With DFT-HSE06, we obtain for O vacancy in the vicinity of the a-InGaZn₄O₇/a-Al₂O₃ interface (3.9 Å deep in the a-Al₂O₃ layer measured from interface 2, bonded to 4 Al) (remark: one site in one model; one charge is only metastable; a nearby site is lower; a lower state of another sort isn't counted; a lower structure may be missing; this method missed its lab check) a +2/+1 CTL referenced to the VBM of amorphous InGaZn₄O₇ of 4.19 eV, a (+2/+1) charge transition level below the CBM of amorphous InGaZn₄O₇ of -1.72 eV, a +2/+1 CTL referenced to the VBM of amorphous Al₂O₃ of 4.07 eV, a (+2/+1) charge transition level below the CBM of amorphous Al₂O₃ of 1.36 eV, a +2/0 CTL referenced to the VBM of amorphous InGaZn₄O₇ of 3.86 eV and a (+2/0) charge transition level below the CBM of amorphous InGaZn₄O₇ of -1.39 eV. Calculations on an O vacancy with added N near the interface of amorphous HfO2 on amorphous InGaZn4O7 (6.7 Å into the amorphous InGaZn4O7 from interface 1) with DFT-HSE06 (remark: one site in one model; includes a wider rearrangement of the stack; this method missed its lab check) yield a +3/+2 CTL referenced to the VBM of amorphous InGaZn₄O₇ of 1.24 eV.